* SrCuMnSe<sub>3</sub> (space group Cmcm): DFT (PBEsol) lowest zone-centre optic mode frequency (negative when imaginary) 39.68 cm-1
* CaZnPtGe<sub>2</sub> (space group I-4m2): DFT (PBEsol) lowest zone-centre optic mode frequency (negative when imaginary) 24.17 cm-1
* CoNi<sub>4</sub>Cu<sub>5</sub> (space group C2/m): MACE-MPA-0 (machine-learned potential) lowest zone-centre optic mode frequency (negative when imaginary) 105.6 cm-1
* Hf2CSe (space group P63/mmc): PET-MAD-S 1.6 (machine-learned potential) lowest zone-centre optic mode frequency (negative when imaginary) 70.06 cm-1
* Fe<sub>6</sub>Co<sub>2</sub>N (space group I4/mmm): MACE-MPA-0 (machine-learned potential) lowest zone-centre optic mode frequency (negative when imaginary) 100.9 cm-1
* Li<sub>6</sub>S<sub>2</sub>Se (space group I4/mmm): DFT (PBEsol) lowest zone-centre optic mode frequency (negative when imaginary) 117.5 cm-1, mean clamped-ion dielectric constant 4.118, n<sub>avg</sub> (long-wavelength limit, mean over directions) 2.029, optical birefringence (extraordinary minus ordinary) 0.000
* LaZrAs (space group P4/nmm): DFT (PBEsol) lowest zone-centre optic mode frequency (negative when imaginary) 83.72 cm-1
* Fe<sub>5</sub>Co<sub>4</sub>Ge (space group C2/m): PET-OMat-S (machine-learned potential) lowest zone-centre optic mode frequency (negative when imaginary) 144.2 cm-1
* TiNiZnIn (space group F-43m): PET-OMat-S (machine-learned potential) lowest zone-centre optic mode frequency (negative when imaginary) 123.3 cm-1
* RhPdBi4 (space group P4/mmm): PET-MAD-S 1.6 (machine-learned potential) lowest zone-centre optic mode frequency (negative when imaginary) 43.59 cm-1
* In2GaTe2Se (space group I4mm): DFT (PBEsol) lowest zone-centre optic mode frequency (negative when imaginary) 32.77 cm-1
* Zn<sub>2</sub>SnSiN<sub>4</sub> (space group Pmn2<sub>1</sub>): MACE-MPA-0 (machine-learned potential) lowest zone-centre optic mode frequency (negative when imaginary) 112.4 cm-1
* Ge<sub>3</sub>Te<sub>4</sub> (space group C2/m): PET-OMat-S (machine-learned potential) lowest zone-centre optic mode frequency (negative when imaginary) 21.37 cm-1
* Sc<sub>4</sub>IrCu<sub>2</sub>Al (space group R-3m): PET-MAD-S 1.6 (machine-learned potential) lowest zone-centre optic mode frequency (negative when imaginary) 68.67 cm-1
* Mg<sub>3</sub>AuAg<sub>2</sub> (space group P4/mmm): DFT (PBEsol) lowest zone-centre optic mode frequency (negative when imaginary) 69.66 cm-1
* BaMnIrAs<sub>2</sub> (space group I-4m2): DFT (PBEsol) (remark: not the ground state) lowest zone-centre optic mode frequency (negative when imaginary) 80.52 cm-1
* ZrRuIn (space group Cmcm): DFT (PBEsol) lowest zone-centre optic mode frequency (negative when imaginary) 108.2 cm-1
* BaMgPdAl (space group R3m): DFT (PBEsol) lowest zone-centre optic mode frequency (negative when imaginary) 60.96 cm-1
* Ga<sub>2</sub>AlAs<sub>3</sub> (space group C2): DFT-LDA lowest zone-centre optic mode frequency (negative when imaginary) 75.94 cm-1
* MnAgAl<sub>2</sub> (space group P4/mmm): DFT (PBEsol) lowest zone-centre optic mode frequency (negative when imaginary) 79.79 cm-1
* Sc2HfIr3 (space group P4/mmm): PET-OMAD-S (machine-learned potential) lowest zone-centre optic mode frequency (negative when imaginary) 69.57 cm-1
* HfAlC2 (space group P4/mmm): PET-OMat-S (machine-learned potential) lowest zone-centre optic mode frequency (negative when imaginary) 189.4 cm-1
* CsYCdBr<sub>6</sub> (space group P312): DFT (PBEsol) lowest zone-centre optic mode frequency (negative when imaginary) 27.14 cm-1
* Ti<sub>2</sub>Mo<sub>6</sub>Al (space group C2/m): DFT (PBEsol) lowest zone-centre optic mode frequency (negative when imaginary) 145.4 cm-1